r2SCAN meta-GGA run on Ba₂NiCu₃Si₂ [P3m1] finished: volume per atom = 20.8 Å³ per atom
r2SCAN meta-GGA run on Nb₃Al₃N [Fd3̄m] (remark: metallic, and in good metals electrons carry most of the heat) finished: K/G = 1.50, compressional wave velocity = 7.73 km s⁻¹, transverse elastic wave velocity vt = 4.59 km s⁻¹, average sound speed v_avg = 5.08 km s⁻¹, θ_Debye = 623 K, glass limit of κ_lat = 1.6 W/m·K
r2SCAN meta-GGA run on ScRhAu [P6₃/mmc] finished: 450 nm reflectance = 55 %, 550 nm reflectance = 56 %, 633 nm reflectance = 58 %, 650 nm reflectance = 58 %
r2SCAN+rVV10 run on NbICl₃ [Immm] finished: ΔEf = -1.36 eV atom⁻¹
r2SCAN meta-GGA run on MgPt2Zn [I4/mmm] finished: average Mg Bader charge = 1.63 e, average Pt Bader charge = -1.09 e, average Zn Bader charge = 0.54 e
r2SCAN meta-GGA run on tetragonal CsN₃ finished: ΔEf = -0.19 eV atom⁻¹; vs expt.: formation enthalpy = -9.92 kJ/mol
r2SCAN+rVV10 run on BaSn₂Te₄ [I422] finished: average Ba Bader charge = 1.42 e, average Sn Bader charge = 0.65 e, average Te Bader charge = -0.68 e
r2SCAN+rVV10 run on Rb3LiMg2Cl8 [P-3m1] finished: n-type DOS effective mass = 0.44 m₀, conduction band effective density of states Nc at 300 K = 7.3e+18 per cm³, splitting between the lowest and second-lowest conduction bands = 1.71 eV, hole effective mass = 3.0 m₀, hole DOS mass mdh = 5.8 m₀, hole effective density of states (Nv) at 300 K = 3.5e+20 per cm³